Formula & Symmetry & System & Theory & Remark & Result \\
\hline
Ba2CaScSb2 & P-4m2 & - & PBEsol & - & ρ 4.977 g/cm3; mean nearest-neighbour distance 3.252 angstrom; Ca–neighbour distance averaged over the 8 closest atoms 3.234 angstrom; Sc–neighbour distance averaged over the 8 closest atoms 3.234 angstrom \\
Pd3Au3Cu3In2Sn & P-1 & - & HSE06 & - & D(E) averaged from about 0.4 eV below to about 0.4 eV above E_F 0.303 states/eV per atom; enthalpy of mixing ΔH_mix from the Pmmm end members PdAuCuIn and PdAuCuSn 0.396 meV atom⁻¹ \\
Mg3ZnS3Te & R3m & - & PBEsol & - & B_0 55 GPa \\
In2PbGeTe2 & Cm & - & r²SCAN+rVV10+SOC & doubtful: it includes the strain energy of another functional's geometry & enthalpy of mixing ΔH_mix from the R-3m end members InGeTe and InPbTe 6.069 meV atom⁻¹ \\
CdTlAs3O6 & R3 & - & r2SCAN & - & low-frequency dielectric constant 9.1 \\
TaW2Ti2 & I4/mmm & - & MACE-MPA-0 (machine-learned potential) & without LO-TO splitting & top zone-centre optical mode 213 1/cm \\
Ti3C2N & I4/mmm & - & r2SCAN & - & ρ_ph(300 K) in the ab plane 15.04 micro-ohm cm; c-axis electron-phonon resistivity at 300 K 13.62 micro-ohm cm; electron-phonon coupling strength λ 0.406; electronic mean free path ℓ at 300 K 8.871 nm \\
ordered SnS0.5Se1.5 & C2 & - & PBEsol & - & minimum optical phonon frequency ω_min at the Γ point (imaginary modes negative) 29.61 1/cm \\
ordered MgZr0.5Ti0.5 & P4mm & - & PBEsol & - & atomic volume 20.8 Å^3/atom \\
Sr2Ni3P4 & P-4m2 & on the lattice of Ca2Ni3P4 & HSE06 & - & computed VBM–CBM gap 0.00 eV \\
MgPtPd2 & P4/mmm & - & SCAN & - & D(E) averaged from about 0.2 eV below to about 0.2 eV above E_F 0.910 states/eV per atom \\
Mg5Li & P-62m & - & LDA & - & D(E) averaged from about 0.2 eV below to about 0.2 eV above E_F 0.335 states/eV per atom \\